In4AsP3 (Amm2), (010) surface; the study of adsorption in HSE06+D4 (starting from r2SCAN+rVV10's structures); HSE06+D4 adsorption energy of oxygen 0.89 eV
Zr2InN (P63/mmc), (10-10) surface; the study of adsorption in HSE06+D4 (starting from r2SCAN's structures); HSE06+D4 adsorption energy of oxygen -1.93 eV
Ta5Nb2W5 (C2/m), (001) surface; the study of adsorption in HSE06+D4 (starting from r2SCAN's structures) (remark: on one of two sides that nearly tie); HSE06+D4 adsorption energy of oxygen -2.31 eV
Hf₃Mo₂N₃ (I4/mmm), (001) face; the study of adsorption in HSE06+D4 (starting from r2SCAN's structures); HSE06+D4 adsorption energy of oxygen -0.763 eV
TiNbGa (P6₃/mmc), (112̄0) face; the study of adsorption in HSE06+D4 (starting from r2SCAN's structures); HSE06+D4 adsorption energy of oxygen -3.08 eV
ZrTa₂C₂ (R3̄m), (011̄5) face; the study of adsorption in HSE06+D4 (starting from r2SCAN's structures); HSE06+D4 adsorption energy of oxygen -2.90 eV
Sc₂TiN₃ (I4/mmm), (001) face; the study of adsorption in HSE06+D4 (starting from r2SCAN's structures); HSE06+D4 adsorption energy of oxygen 0.09 eV
stannite-type CuZn₂InSe₄, (102) face; the study of adsorption in HSE06+D4 (starting from r2SCAN's structures); HSE06+D4 adsorption energy of oxygen 2.36 eV; HSE06+D4 adsorption energy of sulfur 0.65 eV; E_ads(O) − E_ads(S) (HSE06+D4) 1.715 eV